Calculated properties

Within RPBE, the coincidence interface of Al3Sc(111) with Si-terminated 3C-SiC(111) (4:13 heterointerface supercell, azimuthal angle 13.9°, misfit strain of 4.1% and 4.1% accommodated in SiC) (remark: not checked against measurements; an idealized interface; the partner is strained, as a thick film wouldn't be) is found to have a cleavage energy within the Al3Sc, with the interfacial Al3Sc layer remaining attached of 1.88 J/m².